DFT results

## (010) Al5MnRh6 surface in Cmmm, t_film = 12.6 Å
r²SCAN results
average nearest-neighbor distance: 2.544 Å
film thickness (nucleus to nucleus): 10.66 Å
smallest interatomic separation: 2.510 Å

## Cr5BSi3 in P63/mcm, Al substituting for Si, 1 in 12
GGA-PBEsol results
unit cell dimension a: 6.971 Å
unit-cell parameter c: 4.629 Å
⟨d⟩ from the doped site to its 13 NNs: 2.600 Å
atomic volume change ΔΩ/Ω_0: 0.752 %

## Be2N3P in Cmc2_1, Sb atom occupying a P lattice site, sublattice concentration 1/6
HSE results
calculated largest energy gap near the Fermi level: 5.575 eV
calculated gap between the highest occupied and lowest unoccupied levels: 5.575 eV

## (100) HfS4W surface in P2_1, t_film = 11.3 Å
HSE results
E_vac − E_VBM: 5.12 eV

## (11-20) C4MoTaZr2 surface in R3m, t_film = 6.4 Å
r2SCAN+SOC results
density of electronic states g(E) within roughly 0.2 eV on either side of the Fermi level: 0.402 states/eV per atom

## (11-20) Pb3S3SeSn surface in R3m, t_film = 4.2 Å
GGA-PBEsol results
electron affinity (EA): 3.25 eV

## AsIn5Sb4 in I-4, Sn atom occupying a Sb lattice site, sublattice concentration 1/12
r2SCAN+SOC results
remark: doubtful: it includes the strain energy of another functional's geometry
substitution energy E_sub: 0.93 eV

## (001) F5KZr surface in Immm, t_film = 9.1 Å
HSE results
surface energy: 0.16 J m-2